Simulation summary

compound & symmetry & system & theory & remark & result \\
\hline
parallel MgCl$_{2}$-on-PtSe$_{2}$ bilayer undergoing a sliding-induced stacking transition from AbC AbC to AbC BcA & - & sites labeled bottom to top, uppercase for anions and lowercase for cations, strained to the same lattice parameter & HSE06-D3(BJ) on r2SCAN+rVV10 geometries & not checked against measurements & change in the electrostatic potential step (top vacuum minus bottom vacuum) -56.8 mV; switchable vertical polarization in 2D (half the absolute difference in areal dipole density between the two states) 0.251 pC/m \\
aqueous oxidation of the Si-P bond of SiH2(OH)-PH2 (a cluster model of phosphorus-doped silicon) by H2O2 with HF & - & 3 further explicit H2O molecules, [etchant] 1 M, preassociated, alternative path, multistep oxidation pathway & ωB97M-V/SMD//B3LYP-D4 & this method missed its lab check & effective activation Gibbs energy at 25 °C (maximum rise above the lowest preceding minimum, reactants included) 111.9 kJ/mol \\
cubic Y2O3 & Ia-3 & Cu on Y's site, charge 0, spin 1, on the Y site with 6 O at a mean 2.28 Å, about S6 symmetry & DD-PBE0 on HSE06 geometries & - & sum of Cu atomic spin populations 0.99 electrons; sum of O atomic spin populations 1.00 electrons; sum of Y atomic spin populations 0.01 electrons \\
CoSi$_{2}$ & Fm$\bar{3}$m, cubic & phosphorus trapped by the silicon vacancy, P with 4 Co and 6 Si neighbors, including Si vacancy formation, chemical potentials from gaseous P2 for P and the pure element for Si & PBEsol on rescaled r2SCAN geometries & not checked against measurements & heat of solution without zero-point correction -1.11 eV; solution energy with zero-point vibrational energy (ZPVE) evaluated at the r2SCAN level -1.07 eV \\
gas-phase reaction of Ru(cod)(CO)$_{2}$ with CH$_{4}$ to give RuH(CH$_{3}$)(cod)(CO)$_{2}$ & - & cod: 1,5-cyclooctadiene & ωB97X-D3(BJ) & - & carbon–hydrogen distance across the broken bond in the product 2.45 angstrom; Mayer bond order of the broken C-H bond in the product 0.02; new Ru–C bond length in the product 2.14 angstrom; Ru-C Mayer BO (bond formed, product) 0.94; new Ru–H bond length in the product 1.62 angstrom; Ru-H Mayer BO (bond formed, product) 0.77 \\
β-Si3N4(0001) with 6.0 NH2 and 6.0 NH per nm² & - & etch step (*N)2(*NH)Ge(NH2) + HCl(g) → (*N)2(*NH)GeCl + NH3(g) (HCl replacing NH2; Ge in place of the reacting Si atom), 1.50 nm² cell & r2SCAN+rVV10 & a proton is already shared or passed in the adsorbed state; the saddle covers only a later part of the step & ZPE correction to the activation energy from the adsorbed state -0.01 eV \\
aqueous cleavage of the Si-H bond of Si-H at a corner of a ten-atom cage cut from silicon and capped with H, as on a (111) face (a cluster model of silicon) by acid hydrolysis with H3O⁺ & - & 1 M etchant, +3 explicit H2O, direct reaction, no adduct formed & r2SCAN-D4/SMD//B3LYP-D4 & this method missed its lab check; probably too high, as the hydronium must stay beside the bond & effective activation Gibbs energy at 25 °C (maximum rise above the lowest preceding minimum, reactants included) 165.0 kJ/mol; decadic logarithm of the Eyring–Polanyi rate per bond in s⁻¹ at 25 °C with etchant at 1 mol dm⁻³ -16.1 \\
amorphous GaZnO_x (Ga/Zn = 2/1) & - & O atom (neighbours Ga at 1.85 Å (which has 4 O), Ga at 1.85 Å (4 O), Zn at 2.02 Å (4 O)), defect-free, melt-quenched sample 4 & LAK ΔSCF on r2SCAN geometries & not checked against measurements; a learned potential made the glass & O 1s BE shift vs. mean O BE of the defect-free film -0.02 eV \\
GaN & - & Si–Li defect pair (Si$_\text{Ga}$–Li$_\text{Ga}$), charge 0, spin 1/2, about Cs symmetry, nucleus: Ga with 4 N at 1.95 Å, 4.37 Å from the atom with the most spin, mean of 2 alike & DFT-HSE06 & the isotropic part lacks core polarization & smallest-magnitude principal value of the ⁶⁹Ga hyperfine tensor -5.21 MHz; intermediate-magnitude principal value of the ⁶⁹Ga hyperfine tensor -7.49 MHz; largest-magnitude principal value of the ⁶⁹Ga hyperfine tensor -7.81 MHz \\
diffusion of the pair of substitutional W and a vacancy on Al sites along the Σ5 (210)[001] symmetric tilt grain boundary in L12 Al3Sc & - & - & DFT-r2SCAN & not checked against measurements & defect formation energy at the boundary minus that of the same defect in bulk Al$_{3}$Sc -1.33 eV \\
Si(100)-(2×1), with one H on each dimer atom, after adding 5.1 HCl per nm² & - & one impact of a neutral 25 eV Ar atom, incident along the surface normal, aim point 0.1 Å from the topmost Si, trajectory 1.65 Å from Cl (1.1 Å above the top) and 0.10 Å from a top Si, T = 0 K, at peak force on the projectile & RPBE on r2SCAN geometries & not checked against measurements; one trajectory, not a mean & E$_{pot}$ − E$_{pot}$(slab at rest, projectile at ∞) 13.70 eV \\
V_O + H near the Al$_{2}$O$_{3}$/In$_{0.5}$Ga$_{0.5}$As(001) interface with cation termination & - & 0.1 Å deep in In$_{0.5}$Ga$_{0.5}$As, from interface 1 at its cation-terminated top (001) face bordering Al$_{2}$O$_{3}$ & DFT-HSE06 & one site in one model; the passivant doesn't stay bonded at the defect & M$_{tot}$ (spin) for charge state +1 0.00 Bohr magnetons; nearest-neighbour distance of the H atom (H–O), q = +1 0.966 angstrom; IAO partial charge on H (charge state +1) 0.40 e \\
the reaction HCl* → Cl* + H* on Al/Rh-terminated RhAl(110) precovered with 6.9 Cl per nm² & - & 1.01 nm² cell & harmonic transition-state theory on r2SCAN+rVV10//rev-vdW-DF2 & the same calculation in rev-vdW-DF2 missed its lab check on clean surfaces' barriers; an adsorbed state may be short-lived & log10(k$_{f}$/s⁻¹) at 200 °C 10.4; log10(k$_{f}$/s⁻¹) at 300 °C 10.9; log10(k$_{f}$/s⁻¹) at 400 °C 11.2 \\
a 5-atom Zn cluster on bare GaAs(110) & - & unreacted with the surface & DFT-PBEsol & the same calculation in r2SCAN+rVV10 missed its lab check; the flat form isn't level & energy difference between heaped or upright and flat-lying structures (former minus latter) 0.08 eV \\
interstitial H near the interface of SiO2 on Si0.75Ge0.25(001) strained to Si & - & 0.6 Å into the amorphous SiO2 from interface 1, bonded to 1 Si at charge +1, bonded to 1 Si at charge -1 & DFT-HSE06 & one site in one model; includes a wider rearrangement of the stack; its rebonding leaves an atom further out short of a bond; this method missed its lab check & effective U for charge state 0 0.32 eV \\
MoO$_{2}$Cl$_{2}$ adsorbate on the clean (100) surface of nickel & - & adsorbed as the whole molecule, 1.04 per square nanometre & r2SCAN+rVV10 & at best metastable, as a reacted form is lower in r2SCAN+rVV10 & surface deformation energy 0.29 eV; adsorbate preparation energy 1.82 eV; interaction energy between the deformed adsorbate and the deformed surface -5.17 eV; E$_{ads}$,nl (nonlocal dispersion part of the adsorption energy) -0.58 eV; change in zero-point energy upon adsorption -0.01 eV; highest adsorbate harmonic frequency 710 cm^-1 \\